Simulation summary

Formula & Space group & System & Functional & Computed widest gap near the Fermi level [eV] & Computed gap between filled and empty levels [eV] \\
\hline
trigonal InGa$_{3}$S$_{4}$ & P3m1 & $\mathrm{As_{S}}$ (site 2 of 4), site fraction 1/16 & HSE06+D3(BJ) & 1.797 & 0.000 \\